Computed values

At the r2SCAN+rVV10 level, orthorhombic PbO(100) grown on hexagonal WSe$_2$(0001) shows a work of interfacial separation of 0.313 J m-2, a shortest distance across the interface of 3.71 Å and a potential step due to the interface dipole of -0.144 eV.
At the r2SCAN+rVV10 level, Pm-3m TmAu(110) on Pm-3m TiRe(110) shows a work of interfacial separation of 3.37 J m-2, a shortest distance across the interface of 2.79 Å and a contact potential difference Φ(film) − Φ(substrate) of -1.27 eV.
According to r2SCAN+rVV10, trigonal MgBe$_2$N$_2$(0001) grown on cuprite Cu$_2$O(111) has a work of interfacial separation of 1.70 J m-2, a shortest distance across the interface of 1.59 Å and a potential step due to the interface dipole of -1.16 eV.
According to r2SCAN+rVV10, hexagonal La(0001) grown on tetragonal CuAl$_2$(211) has a work of interfacial separation of 2.49 J m-2, a shortest distance across the interface of 2.87 Å and a contact potential difference Φ(film) − Φ(substrate) of -0.874 eV.
According to r2SCAN+rVV10, Fm-3m LaH2(110) on F-43m GaAs(110) (remark: this method failed a lab check: work of separation) has a work of interfacial separation of 1.90 J m-2.
At the r2SCAN+rVV10 level, 6H SiC(0001)B grown on hexagonal MoS$_2$(0001) shows a work of interfacial separation of 0.626 J m-2, a shortest distance across the interface of 2.27 Å and a potential step due to the interface dipole of 0.336 eV.
At the r2SCAN+rVV10 level, cubic Ca$_3$BiN(110) grown on rhombohedral Al$_2$O$_3$(01-12), coincidence cell 2 shows a work of interfacial separation of 1.57 J m-2, a shortest distance across the interface of 1.74 Å and a potential step due to the interface dipole of -1.75 eV.
At the r2SCAN+rVV10 level, orthorhombic Sb$_2$Se$_3$(100) grown on cubic Ge(100), coincidence cell 2 shows a work of interfacial separation of 0.771 J m-2, a shortest distance across the interface of 2.50 Å and a potential step due to the interface dipole of -0.339 eV.
At the r2SCAN+rVV10 level, the SrHfO$_3$(001)–Ir(001) interface (remark: this method failed a lab check: a work of adhesion's change between two substrates) shows a work of separation (WoS) of 2.10 J m-2, a work of adhesion W$_{ad}$ (at most 2γ_metal) of 2.10 J m-2 and a Young contact angle θ$_Y$ of 114 degrees.
At the r2SCAN+rVV10 level, orthorhombic TlF(100) grown on zinc-blende ZnTe(110) shows a work of interfacial separation of 0.201 J m-2, a shortest distance across the interface of 3.82 Å and a potential step due to the interface dipole of 0.0645 eV.
At the r2SCAN+rVV10 level, pyrite-type CuS$_2$(100) grown on hexagonal Ti$_2$AlC(0001) shows a work of interfacial separation of 5.29 J m-2, a shortest distance across the interface of 2.28 Å and a contact potential difference Φ(film) − Φ(substrate) of 0.538 eV.
At the r2SCAN+rVV10 level, Fm-3m Rh(110) on Pnma CaTiO3(100) (remark: this method failed a lab check: work of separation) shows a work of interfacial separation of 1.65 J m-2.
At the r2SCAN+rVV10 level, cubic FeCo(110) grown on cubic GaN(110) (remark: this method failed a lab check: work of separation) shows a work of interfacial separation of 2.48 J m-2.
According to r2SCAN+rVV10, orthorhombic BaI$_2$(100) grown on hexagonal ZnO(11-20) has a work of interfacial separation of 0.522 J m-2, a shortest distance across the interface of 2.66 Å and a potential step due to the interface dipole of 0.492 eV.
At the r2SCAN+rVV10 level, cubic VH$_2$(111) grown on cubic NiAl(111) shows a work of interfacial separation of 2.47 J m-2, a shortest distance across the interface of 1.58 Å and a contact potential difference Φ(film) − Φ(substrate) of 0.112 eV.
At the r2SCAN+rVV10 level, fcc Al(111) grown on orthorhombic Ca$_2$Ge(001) (remark: this method failed a lab check: work of separation) shows a work of interfacial separation of 1.24 J m-2.
According to r2SCAN+rVV10, rhombohedral La$_4$Ti$_3$O$_{12}$(0001) grown on hexagonal MoS$_2$(0001) has a work of interfacial separation of 0.501 J m-2, a shortest distance across the interface of 3.18 Å and a potential step due to the interface dipole of -0.351 eV.
According to r2SCAN+rVV10, Cmc21 Ag5SbS4(010) on P63/mmc BaAgP(0001), fit 2 has a work of interfacial separation of 0.704 J m-2, a shortest distance across the interface of 3.12 Å and a potential step due to the interface dipole of 3.03 eV.
According to r2SCAN+rVV10, fluorite-type PtIn$_2$(110) grown on orthorhombic TiSi(210), coincidence cell 4 has a work of interfacial separation of 2.01 J m-2, a shortest distance across the interface of 2.32 Å and a contact potential difference Φ(film) − Φ(substrate) of 0.00169 eV.
According to r2SCAN+rVV10, monoclinic AlGa$_3$N$_4$(010) [wurtzite (11-20)] grown on cubic SrTe(100) has a work of interfacial separation of 0.617 J m-2, a shortest distance across the interface of 2.62 Å and a potential step due to the interface dipole of 0.575 eV.
According to r2SCAN+rVV10, cubic ZnS(110) grown on cubic BAs(110) has a work of interfacial separation of 0.773 J m-2, a shortest distance across the interface of 1.94 Å and a potential step due to the interface dipole of -0.319 eV.
At the r2SCAN+rVV10 level, monoclinic Ga$_2$O$_3$(100) grown on cubic SrS(100) shows a work of interfacial separation of 0.501 J m-2, a shortest distance across the interface of 2.60 Å and a potential step due to the interface dipole of 0.983 eV.
According to r2SCAN+rVV10, rhombohedral IrF$_3$(10-11) grown on trirutile MgTa$_2$O$_6$(100) has a work of interfacial separation of 0.975 J m-2, a shortest distance across the interface of 1.85 Å and a potential step due to the interface dipole of 1.26 eV.
At the r2SCAN+rVV10 level, hexagonal K$_3$As(10-11) grown on cubic CrN(100) shows a work of interfacial separation of 0.465 J m-2, a shortest distance across the interface of 2.84 Å and a potential step due to the interface dipole of -1.56 eV.